Relaxed structures from a DFT study of interstitial He at the 30° Shockley partial in Si (Fd-3m)

They can include metastable forms and reference structures, such as a clean host or a free molecule. Learned potentials proposed many of the starting structures, and made any amorphous part.

The defect in the dipole's cell (HeSi576), relaxed in r2SCAN:
577
Lattice="20.5541 -18.8822 0.9265 19.5229 18.8822 -0.7957 0 0 15.3992" pbc="T T T"
Si 11.991 9.031 -0.319
Si 27.566 9.825 -0.264
Si 16.499 5.889 -0.151
Si 25.382 6.671 -0.177
Si 25.361 9.02 -0.184
Si 14.232 9.811 -0.201
Si 14.258 12.179 -0.178
Si 16.549 3.533 -0.086
Si 23.226 3.53 -0.074
Si 23.172 5.883 -0.126
Si 18.724 6.668 -0.123
Si 18.706 9.025 -0.137
Si 20.929 9.807 -0.133
Si 20.938 12.164 -0.103
Si 23.157 12.95 -0.13
Si 16.5 12.954 -0.113
Si 23.192 15.306 -0.063
Si 21.018 2.741 -0.048
Si 16.558 15.314 -0.038
Si 18.8 16.108 -0.013
Si 12.378 -0.41 0.141
Si 18.913 -0.397 0.08
Si 14.55 0.39 0.067
Si 21.117 0.387 0.058
Si 25.755 -2.745 0.249
Si 12.421 -2.778 0.266
Si 28.087 -6.657 0.401
Si 10.287 -6.034 0.437
Si 10.283 -3.726 0.437
Si 30.327 -3.444 0.44
Si 30.323 -5.834 0.502
Si 8.047 -6.725 0.557
Si 5.876 -2.772 0.673
Si 32.607 -2.718 0.848
Si 5.95 -0.391 0.851
Si 3.786 0.411 0.944
Si 39.549 -0.406 1.071
Si 37.358 0.399 1.125
Si 4.062 2.765 1.165
Si 6.331 3.531 1.244
Si 32.867 -0.376 1.341
Si 6.375 5.896 1.319
Si 33.116 3.608 1.439
Si 33.134 5.947 1.484
Si 8.625 6.65 1.518
Si 28.7 6.716 1.608
Si 28.687 9.055 1.631
Si 10.875 9.843 1.578
Si 9.184 -0.623 1.718
Si 10.948 2.695 1.68
Si 30.91 2.867 1.656
Si 13.135 5.881 1.68
Si 26.505 5.896 1.735
Si 15.356 9.031 1.738
Si 24.35 2.745 1.849
Si 13.172 3.518 1.761
Si 26.549 3.542 1.783
Si 19.841 5.881 1.81
Si 15.366 6.669 1.758
Si 22.059 6.665 1.8
Si 22.037 9.018 1.788
Si 17.588 9.81 1.785
Si 24.252 9.8 1.75
Si 24.252 12.149 1.776
Si 17.606 12.17 1.815
Si 19.835 12.954 1.831
Si 28.846 -0.372 1.934
Si 24.478 0.391 1.933
Si 17.679 2.745 1.862
Si 19.896 3.527 1.866
Si 19.886 15.312 1.904
Si 22.111 16.108 1.886
Si 15.595 -0.399 2.041
Si 22.273 -0.4 1.973
Si 11.244 0.369 2.037
Si 17.8 0.392 2.002
Si 17.962 -16.114 2.1
Si 20.188 -15.318 2.082
Si 20.177 -3.535 2.112
Si 15.724 -2.753 2.128
Si 22.394 -2.752 2.116
Si 20.238 -12.961 2.153
Si 15.821 -12.156 2.207
Si 22.468 -12.177 2.169
Si 15.821 -9.807 2.231
Si 22.485 -9.817 2.197
Si 18.037 -9.025 2.194
Si 24.718 -9.038 2.244
Si 18.014 -6.672 2.18
Si 24.708 -6.676 2.221
Si 13.569 -5.905 2.244
Si 20.232 -5.889 2.169
Si 13.526 -3.552 2.193
Si 26.903 -3.524 2.215
Si 11.386 -9.064 2.35
Si 26.94 -5.887 2.299
Si 9.168 -2.883 2.329
Si 29.127 -2.7 2.296
Si 30.912 0.611 2.293
Si 29.2 -9.849 2.401
Si 11.374 -6.726 2.372
Si 31.45 -6.656 2.463
Si 6.941 -5.955 2.501
Si 6.959 -3.616 2.548
Si 33.701 -5.907 2.667
Si 33.75 -3.543 2.75
Si 7.255 0.366 2.699
Si 36.017 -2.773 2.825
Si 2.715 -0.405 2.862
Si 0.525 0.4 2.916
Si 36.307 -0.42 3.053
Si 34.152 0.39 3.172
Si 7.476 2.707 3.152
Si 34.203 2.771 3.318
Si 32.027 6.718 3.427
Si 9.746 3.434 3.537
Si 29.793 3.717 3.543
Si 9.752 5.826 3.477
Si 29.787 6.026 3.544
Si 11.992 9.032 3.532
Si 11.987 6.651 3.578
Si 27.581 9.811 3.584
Si 14.316 2.737 3.728
Si 27.654 2.77 3.71
Si 16.493 5.885 3.7
Si 23.181 5.883 3.721
Si 18.719 6.666 3.727
Si 25.392 6.674 3.669
Si 18.705 9.024 3.712
Si 25.367 9.024 3.664
Si 14.231 9.814 3.652
Si 20.929 9.808 3.716
Si 14.253 12.182 3.679
Si 20.944 12.166 3.744
Si 16.495 12.955 3.744
Si 23.166 12.952 3.717
Si 27.7 0.403 3.827
Si 21.026 2.742 3.799
Si 16.542 3.527 3.766
Si 23.234 3.529 3.772
Si 16.549 15.314 3.824
Si 23.214 15.31 3.782
Si 18.789 16.107 3.845
Si 18.955 -0.395 3.917
Si 25.527 -0.397 3.906
Si 14.436 0.387 3.948
Si 21.159 0.389 3.895
Si 21.274 -16.114 3.999
Si 23.516 -15.32 4.023
Si 19.055 -2.749 4.026
Si 12.224 -0.428 4.047
Si 16.885 -15.31 4.051
Si 16.918 -12.954 4.115
Si 23.574 -12.961 4.097
Si 19.137 -12.169 4.087
Si 19.145 -9.813 4.115
Si 21.369 -9.031 4.119
Si 21.349 -6.675 4.103
Si 16.901 -5.891 4.106
Si 23.575 -5.896 4.13
Si 16.847 -3.538 4.052
Si 23.524 -3.54 4.063
Si 12.414 -2.774 4.123
Si 25.744 -2.744 4.102
Si 25.817 -12.186 4.162
Si 12.508 -9.833 4.246
Si 25.843 -9.818 4.183
Si 14.712 -9.028 4.166
Si 14.691 -6.679 4.157
Si 28.083 -9.038 4.299
Si 28.092 -6.658 4.25
Si 10.243 -5.914 4.294
Si 30.331 -5.838 4.349
Si 10.223 -3.553 4.301
Si 30.345 -3.449 4.285
Si 8.044 -6.725 4.408
Si 5.917 -2.791 4.515
Si 6.13 -0.428 4.638
Si 32.629 -2.732 4.666
Si 3.922 0.393 4.748
Si 30.938 0.618 4.734
Si 32.988 -0.402 5.05
Si 39.5 -0.407 4.966
Si 37.311 0.397 5.035
Si 4.082 2.757 5.004
Si 6.345 3.521 5.078
Si 6.384 5.889 5.161
Si 33.133 3.618 5.261
Si 33.139 5.954 5.329
Si 30.932 2.872 5.377
Si 8.63 6.648 5.363
Si 10.874 9.844 5.429
Si 10.921 2.681 5.545
Si 13.125 5.87 5.533
Si 28.695 6.724 5.506
Si 28.686 9.061 5.505
Si 13.157 3.502 5.616
Si 26.54 3.548 5.634
Si 26.498 5.901 5.592
Si 15.36 6.661 5.609
Si 22.06 6.665 5.645
Si 15.355 9.024 5.587
Si 22.036 9.017 5.636
Si 17.589 9.805 5.634
Si 24.251 9.799 5.599
Si 24.248 12.147 5.63
Si 28.983 -0.357 5.684
Si 17.683 2.746 5.707
Si 24.343 2.746 5.707
Si 19.898 3.528 5.712
Si 19.843 5.883 5.657
Si 17.61 12.164 5.663
Si 19.84 12.952 5.678
Si 19.894 15.31 5.748
Si 22.122 16.108 5.727
Si 15.629 -0.4 5.845
Si 17.825 0.394 5.821
Si 24.442 0.392 5.826
Si 20.183 -15.316 5.939
Si 22.246 -0.401 5.851
Si 17.956 -16.114 5.961
Si 20.235 -12.959 6.006
Si 22.465 -12.172 6.022
Si 22.486 -9.812 6.048
Si 18.038 -9.023 6.045
Si 18.013 -6.671 6.034
Si 20.23 -5.89 6.022
Si 13.532 -3.555 6.041
Si 20.174 -3.535 5.964
Si 15.729 -2.753 5.969
Si 22.39 -2.753 5.968
Si 11.087 0.349 5.988
Si 15.826 -12.152 6.053
Si 15.822 -9.804 6.082
Si 24.72 -9.032 6.095
Si 24.714 -6.669 6.07
Si 13.574 -5.907 6.086
Si 26.949 -5.877 6.145
Si 26.917 -3.509 6.061
Si 29.153 -2.688 6.131
Si 11.387 -9.066 6.175
Si 11.377 -6.73 6.173
Si 29.201 -9.851 6.25
Si 31.445 -6.655 6.317
Si 9.142 -2.873 6.307
Si 6.935 -5.958 6.355
Si 6.942 -3.621 6.426
Si 33.691 -5.897 6.523
Si 33.73 -3.529 6.609
Si 35.993 -2.764 6.682
Si 2.78 -0.405 6.662
Si 0.588 0.399 6.729
Si 7.089 0.395 6.653
Si 36.156 -0.4 6.941
Si 9.14 -0.62 6.962
Si 7.447 2.725 7.022
Si 33.949 0.421 7.058
Si 34.158 2.784 7.171
Si 9.744 5.831 7.331
Si 32.028 6.72 7.275
Si 9.731 3.443 7.393
Si 29.847 3.553 7.378
Si 29.828 5.912 7.387
Si 11.983 6.651 7.429
Si 11.992 9.031 7.381
Si 27.565 9.826 7.435
Si 16.499 5.889 7.549
Si 25.38 6.674 7.52
Si 25.36 9.022 7.514
Si 14.232 9.811 7.499
Si 14.257 12.179 7.522
Si 27.843 0.421 7.619
Si 14.33 2.737 7.574
Si 21.016 2.742 7.65
Si 27.658 2.768 7.552
Si 16.549 3.533 7.614
Si 23.224 3.532 7.623
Si 23.17 5.884 7.572
Si 18.725 6.668 7.576
Si 18.706 9.024 7.563
Si 20.93 9.807 7.566
Si 20.938 12.164 7.597
Si 23.158 12.95 7.57
Si 16.5 12.954 7.587
Si 23.193 15.306 7.637
Si 25.631 -0.394 7.724
Si 16.557 15.313 7.663
Si 18.8 16.107 7.687
Si 21.289 -16.114 7.843
Si 12.378 -0.41 7.84
Si 18.91 -0.397 7.778
Si 14.55 0.39 7.766
Si 21.113 0.387 7.754
Si 16.861 -15.316 7.904
Si 23.529 -15.322 7.864
Si 23.58 -12.963 7.941
Si 19.13 -12.172 7.939
Si 16.838 -3.536 7.904
Si 23.53 -3.534 7.91
Si 19.046 -2.75 7.877
Si 25.756 -2.744 7.948
Si 16.908 -12.958 7.966
Si 25.823 -12.192 8.006
Si 19.144 -9.815 7.966
Si 25.844 -9.823 8.03
Si 14.706 -9.031 8.017
Si 21.369 -9.031 7.97
Si 14.681 -6.682 8.01
Si 21.353 -6.674 7.952
Si 16.891 -5.89 7.957
Si 23.58 -5.892 7.979
Si 12.421 -2.778 7.966
Si 12.492 -9.817 8.097
Si 28.083 -9.039 8.147
Si 28.087 -6.658 8.101
Si 10.287 -6.034 8.136
Si 10.283 -3.726 8.137
Si 30.327 -3.442 8.141
Si 30.322 -5.833 8.202
Si 8.046 -6.725 8.256
Si 5.877 -2.773 8.373
Si 32.597 -2.715 8.534
Si 5.952 -0.392 8.552
Si 3.788 0.41 8.645
Si 39.55 -0.407 8.773
Si 37.359 0.398 8.828
Si 4.063 2.765 8.865
Si 6.331 3.531 8.944
Si 32.821 -0.375 8.991
Si 6.376 5.896 9.019
Si 33.114 3.611 9.137
Si 33.132 5.949 9.182
Si 8.625 6.649 9.218
Si 30.903 2.883 9.346
Si 28.697 6.721 9.309
Si 28.686 9.058 9.332
Si 10.875 9.842 9.278
Si 9.185 -0.624 9.418
Si 10.948 2.695 9.38
Si 13.135 5.881 9.38
Si 26.501 5.901 9.433
Si 15.356 9.031 9.438
Si 24.346 2.747 9.547
Si 13.172 3.517 9.461
Si 26.543 3.549 9.479
Si 19.842 5.881 9.51
Si 15.366 6.669 9.458
Si 22.059 6.665 9.499
Si 22.037 9.017 9.488
Si 17.589 9.81 9.484
Si 24.253 9.8 9.45
Si 24.253 12.149 9.476
Si 17.605 12.17 9.515
Si 19.835 12.954 9.531
Si 28.825 -0.375 9.623
Si 24.465 0.392 9.627
Si 17.678 2.744 9.561
Si 19.896 3.527 9.566
Si 19.886 15.311 9.604
Si 22.111 16.108 9.586
Si 15.595 -0.399 9.741
Si 22.263 -0.4 9.669
Si 11.245 0.369 9.737
Si 17.8 0.392 9.702
Si 17.962 -16.115 9.8
Si 20.188 -15.318 9.782
Si 20.175 -3.535 9.81
Si 15.724 -2.753 9.828
Si 22.391 -2.752 9.814
Si 20.238 -12.961 9.853
Si 15.82 -12.156 9.906
Si 22.468 -12.177 9.869
Si 15.82 -9.807 9.931
Si 22.485 -9.818 9.897
Si 18.036 -9.025 9.893
Si 24.718 -9.039 9.943
Si 18.014 -6.672 9.879
Si 24.707 -6.677 9.921
Si 13.569 -5.904 9.944
Si 20.231 -5.889 9.869
Si 13.526 -3.551 9.893
Si 26.9 -3.524 9.914
Si 30.884 0.622 9.945
Si 26.938 -5.888 9.998
Si 9.169 -2.883 10.029
Si 29.123 -2.701 9.995
Si 29.199 -9.85 10.101
Si 11.386 -9.063 10.05
Si 11.374 -6.726 10.072
Si 31.449 -6.658 10.162
Si 6.941 -5.956 10.201
Si 6.96 -3.617 10.248
Si 33.698 -5.903 10.364
Si 33.74 -3.538 10.444
Si 7.256 0.366 10.399
Si 36.01 -2.773 10.522
Si 2.715 -0.405 10.563
Si 0.524 0.4 10.617
Si 36.284 -0.418 10.746
Si 34.118 0.383 10.844
Si 7.476 2.707 10.852
Si 34.195 2.765 11.013
Si 32.025 6.717 11.127
Si 9.746 3.434 11.236
Si 29.788 3.718 11.241
Si 9.752 5.826 11.177
Si 29.785 6.027 11.244
Si 11.992 9.032 11.232
Si 11.987 6.65 11.277
Si 27.581 9.811 11.286
Si 14.316 2.737 11.428
Si 27.646 2.777 11.404
Si 16.493 5.884 11.4
Si 23.181 5.883 11.421
Si 18.72 6.666 11.427
Si 25.392 6.675 11.37
Si 18.705 9.024 11.411
Si 25.367 9.025 11.364
Si 14.23 9.816 11.351
Si 20.929 9.808 11.416
Si 14.251 12.185 11.378
Si 20.944 12.166 11.444
Si 16.494 12.956 11.443
Si 23.166 12.952 11.417
Si 27.666 0.411 11.499
Si 21.025 2.742 11.499
Si 16.542 3.527 11.466
Si 23.233 3.529 11.473
Si 16.545 15.315 11.522
Si 23.214 15.31 11.481
Si 18.786 16.108 11.543
Si 18.954 -0.395 11.618
Si 25.503 -0.4 11.598
Si 14.437 0.387 11.648
Si 21.159 0.389 11.596
Si 21.274 -16.114 11.699
Si 16.88 -15.314 11.748
Si 23.516 -15.321 11.723
Si 19.055 -2.749 11.726
Si 12.225 -0.428 11.747
Si 16.915 -12.957 11.813
Si 23.574 -12.961 11.796
Si 19.135 -12.172 11.786
Si 19.143 -9.815 11.815
Si 21.367 -9.033 11.818
Si 21.347 -6.677 11.803
Si 16.901 -5.891 11.806
Si 23.573 -5.898 11.83
Si 16.847 -3.539 11.752
Si 23.519 -3.542 11.761
Si 12.414 -2.774 11.823
Si 25.737 -2.746 11.798
Si 25.816 -12.187 11.861
Si 12.507 -9.834 11.946
Si 25.842 -9.819 11.882
Si 14.712 -9.028 11.866
Si 14.691 -6.679 11.857
Si 28.09 -6.659 11.949
Si 28.082 -9.039 11.998
Si 10.243 -5.914 11.994
Si 30.329 -5.84 12.047
Si 10.224 -3.553 12.001
Si 30.34 -3.452 11.984
Si 8.044 -6.725 12.109
Si 5.917 -2.791 12.215
Si 6.13 -0.429 12.338
Si 32.623 -2.731 12.366
Si 3.923 0.392 12.447
Si 30.911 0.609 12.385
Si 32.967 -0.397 12.738
Si 39.49 -0.406 12.661
Si 37.297 0.397 12.728
Si 4.082 2.757 12.704
Si 6.345 3.521 12.777
Si 6.384 5.889 12.86
Si 33.128 3.608 12.959
Si 33.136 5.947 13.027
Si 30.926 2.857 13.068
Si 8.63 6.648 13.063
Si 10.874 9.844 13.129
Si 10.921 2.681 13.245
Si 13.126 5.87 13.233
Si 28.697 6.72 13.209
Si 28.687 9.057 13.207
Si 28.938 -0.358 13.334
Si 13.157 3.502 13.315
Si 26.54 3.548 13.335
Si 26.499 5.9 13.293
Si 15.36 6.662 13.308
Si 22.061 6.664 13.345
Si 15.354 9.025 13.285
Si 22.036 9.017 13.336
Si 17.588 9.806 13.333
Si 24.251 9.798 13.3
Si 24.248 12.146 13.33
Si 17.683 2.746 13.408
Si 24.343 2.746 13.407
Si 19.899 3.528 13.413
Si 19.844 5.882 13.357
Si 17.61 12.165 13.361
Si 19.839 12.953 13.377
Si 19.893 15.311 13.446
Si 22.121 16.108 13.426
Si 15.63 -0.4 13.546
Si 17.826 0.393 13.523
Si 24.442 0.392 13.529
Si 20.18 -15.318 13.638
Si 22.246 -0.401 13.553
Si 17.952 -16.115 13.659
Si 20.233 -12.96 13.705
Si 22.463 -12.173 13.721
Si 22.485 -9.814 13.747
Si 18.036 -9.025 13.745
Si 18.012 -6.672 13.734
Si 20.229 -5.891 13.722
Si 13.532 -3.555 13.741
Si 20.173 -3.536 13.664
Si 15.729 -2.754 13.669
Si 22.389 -2.754 13.669
Si 11.088 0.349 13.687
Si 15.823 -12.156 13.752
Si 15.821 -9.807 13.781
Si 24.718 -9.034 13.795
Si 24.712 -6.671 13.77
Si 13.574 -5.908 13.786
Si 26.945 -5.881 13.844
Si 26.907 -3.514 13.757
Si 29.136 -2.691 13.821
Si 29.2 -9.851 13.95
Si 11.387 -9.067 13.876
Si 11.377 -6.731 13.873
Si 31.445 -6.655 14.016
Si 9.142 -2.873 14.007
Si 6.935 -5.958 14.056
Si 6.941 -3.621 14.126
Si 33.69 -5.895 14.223
Si 33.729 -3.526 14.311
Si 35.992 -2.763 14.381
Si 2.777 -0.404 14.359
Si 0.584 0.4 14.425
Si 7.089 0.395 14.352
Si 36.148 -0.399 14.638
Si 9.14 -0.62 14.662
Si 7.447 2.725 14.722
Si 33.94 0.418 14.762
Si 34.157 2.781 14.871
He 30.925 -0.619 15.013
Si 9.744 5.832 15.031
Si 32.029 6.715 14.975
Si 9.731 3.443 15.092
Si 29.852 3.537 15.08
Si 29.832 5.9 15.087
Si 11.983 6.651 15.128
Si 27.853 0.415 15.314
Si 14.33 2.737 15.274
Si 27.66 2.762 15.251
Si 25.639 -0.395 15.427
Si 21.287 -16.114 15.542
Si 16.859 -15.317 15.603
Si 23.528 -15.322 15.563
Si 23.58 -12.963 15.64
Si 19.129 -12.173 15.638
Si 16.839 -3.537 15.604
Si 23.53 -3.535 15.611
Si 19.047 -2.75 15.578
Si 16.907 -12.959 15.665
Si 25.822 -12.192 15.705
Si 19.144 -9.816 15.665
Si 25.844 -9.823 15.729
Si 14.706 -9.033 15.716
Si 21.368 -9.032 15.669
Si 14.681 -6.683 15.709
Si 21.353 -6.674 15.652
Si 16.891 -5.891 15.657
Si 23.58 -5.893 15.679
Si 12.492 -9.82 15.796
Si 28.082 -9.039 15.847
